DFT results

Task: estimate the HISS result for Mg$_\text{Hf}$ in monoclinic hafnium(IV) oxide (space group P2$_1$/c, no. 14) (net spin 0 μB at charge 0 and 1 μB at charge -1) (remark: one charge is never the lowest (negative U); such values missed their lab check).
Answer: relaxation energy (charge -1, from the geometry of charge 0) 4.60 eV